With HSE06, we obtain for ZrRhAl5 (P4/mmm) a density of states within about 0.2 eV of the Fermi level of 0.249 states/eV per atom.